HfGe (hafnium germanide) (Cmcm, #63) by r2SCAN meta-GGA -> shear modulus 66 GPa, modulus of elasticity 171 GPa
Th3InN (thorium indium nitride) (Pm-3m, #221) by r2SCAN meta-GGA -> shear modulus 47 GPa, modulus of elasticity 122 GPa
Sc2VO5 (P21/m) by r2SCAN+U -> shear modulus 61 GPa, modulus of elasticity 162 GPa
Tl2Zn3Se4 (thallium zinc selenide) (P-4m2, #115) by r2SCAN+rVV10 -> shear modulus 14 GPa, modulus of elasticity 36 GPa
Cu4O3(O2) (C2) by r2SCAN+U+rVV10 -> shear modulus 43 GPa, modulus of elasticity 115 GPa
Y2NiB10 (Pbam) by r2SCAN meta-GGA -> shear modulus 127 GPa, modulus of elasticity 312 GPa
MgCdTe2 (P-3m1) by r2SCAN+rVV10 -> shear modulus 16 GPa, modulus of elasticity 44 GPa
Sr4MgSiTe2Se (P63/mmc) by r2SCAN meta-GGA -> shear modulus 27 GPa, modulus of elasticity 66 GPa
Zr24GeO47 (P1, #1) by r2SCAN meta-GGA -> shear modulus 79 GPa, modulus of elasticity 208 GPa
BaSiF6 (R-3m, #166) by r2SCAN meta-GGA -> shear modulus 29 GPa, modulus of elasticity 75 GPa
CaMgIrCu3 (R3m) by r2SCAN meta-GGA -> shear modulus 47 GPa, modulus of elasticity 123 GPa
Au2In2Sn (P63/mmc) by r2SCAN meta-GGA -> shear modulus 21 GPa, modulus of elasticity 59 GPa
CuP2O6 (C2/c, #15) by r2SCAN+U+rVV10 -> shear modulus 35 GPa, modulus of elasticity 90 GPa
Sc2Pt2SnSb (scandium platinum tin antimonide) (P-4m2, #115) by r2SCAN meta-GGA -> shear modulus 49 GPa, modulus of elasticity 129 GPa
La4Ga2O (I4/mmm) by r2SCAN meta-GGA -> shear modulus 25 GPa, modulus of elasticity 66 GPa
LaAlTeO6 (P-31c) by r2SCAN+rVV10 -> shear modulus 67 GPa, modulus of elasticity 174 GPa